Computed values

Molybdenum at the tellurium position in α-tellurium(IV) oxide [P4_12_12] (using elemental reference phases for the atomic chemical potentials) was studied in hybrid DFT (HSE06) (remark: a hybrid suits this metal reservoir poorly; not checked against measurements), where its formation energy with Fermi level in mid gap equals -1.42 eV, its most stable charge with Fermi level in mid gap equals 0.00 e, its formation energy with Fermi level at valence band top (charge +2) equals -5.52 eV, its formation energy with Fermi level at valence band top (charge 0) equals -1.42 eV, its formation energy with Fermi level at valence band top (charge -1) equals 1.17 eV and its formation energy with Fermi level at valence band top (charge -2) equals 4.39 eV. Within rev-vdW-DF2 with HSE06 band edges, Er on Ga's site in CuAu-ordered GaAlAs2 [P-4m2] (an ordered alloy, with the pure elements as reservoirs) (remark: the guest's 4f shell is frozen; not checked against measurements) is found to have a formation energy with Fermi level in mid gap of -0.23 eV and a most stable charge with Fermi level in mid gap of 0.00 e. Within rev-vdW-DF2 with HSE06 band edges, As on Te's site in ZnTe [F-43m] (with the pure elements as reservoirs) (remark: not checked against measurements) is found to have a formation energy with Fermi level in mid gap of 0.37 eV and a most stable charge with Fermi level in mid gap of -1 e. Within rev-vdW-DF2 with HSE06 band edges, carbon at the hafnium position in monoclinic hafnium zirconate [P2_1] (ordered structure, atoms exchanged with the bulk elements) (remark: not checked against measurements) is found to have a formation energy with Fermi level in mid gap of 8.84 eV and a most stable charge with Fermi level in mid gap of 0.00 e. Within r2SCAN with HSE06 band edges, interstitial B in rhombohedral BaTiO3 [R3m] (with the pure elements as reservoirs) (remark: a lower state may be missing; not checked against measurements) is found to have a formation energy with Fermi level in mid gap of -1.66 eV and a most stable charge with Fermi level in mid gap of 3 e. Hydrogen at the oxygen position in tetragonal hafnium dioxide (using elemental reference phases for the atomic chemical potentials) was studied in hybrid DFT (HSE06) (remark: not checked against measurements), where its formation energy with Fermi level in mid gap equals 3.25 eV, its most stable charge with Fermi level in mid gap equals 3 e, its formation energy with Fermi level at valence band top (charge +3) equals -6.22 eV and its formation energy with Fermi level at valence band top (charge +1) equals 0.41 eV. Within hybrid DFT (HSE06), molybdenum at the aluminum position in monoclinic GaAl7N8 [Cm] (ordered alloy, 4b site with 4 N nearest neighbors at an average distance of 1.89 Å, chemical potentials set to those of the pure elements) (remark: a hybrid suits this metal reservoir poorly; not checked against measurements) is found to have a formation energy with Fermi level in mid gap of 4.46 eV, a most stable charge with Fermi level in mid gap of 1 e, a formation energy with Fermi level at valence band top (charge +3) of -0.71 eV, a formation energy with Fermi level at valence band top (charge +2) of 0.26 eV, a formation energy with Fermi level at valence band top (charge +1) of 1.84 eV and a formation energy with Fermi level at valence band top (charge 0) of 5.53 eV. Si on Ga's site in alpha-Ga2O3 [R-3c] (with the pure elements as reservoirs) was studied in rev-vdW-DF2 with HSE06 band edges (remark: not checked against measurements), where its formation energy with Fermi level in mid gap equals -2.71 eV and its most stable charge with Fermi level in mid gap equals 1 e. Within rev-vdW-DF2 with HSE06 band edges, indium at the cadmium position in hawleyite (cadmium(II) sulfide) (using elemental reference phases for the atomic chemical potentials) (remark: not checked against measurements) is found to have a formation energy with Fermi level in mid gap of -0.31 eV and a most stable charge with Fermi level in mid gap of 1 e. Within r2SCAN with HSE06 band edges + a polaron self-interaction correction, silicon at the selenium position in zinc blende ZnSe [F-43m] (using elemental reference phases for the atomic chemical potentials) (remark: not checked against measurements) is found to have a formation energy with Fermi level in mid gap of 4.28 eV and a most stable charge with Fermi level in mid gap of -1 e. Within r2SCAN+rVV10 with HSE06 band edges, Ba on W's site in 2H-WS2 [P63/mmc] (with the pure elements as reservoirs) (remark: not converged with the cell's size; not checked against measurements) is found to have a formation energy with Fermi level in mid gap of 5.32 eV and a most stable charge with Fermi level in mid gap of -1 e. Within r2SCAN with HSE06 band edges, a lithium interstitial defect in alpha-trisilicon tetranitride (using elemental reference phases for the atomic chemical potentials) (remark: a lower state may be missing; not checked against measurements) is found to have a formation energy with Fermi level in mid gap of -0.51 eV and a most stable charge with Fermi level in mid gap of 1 e.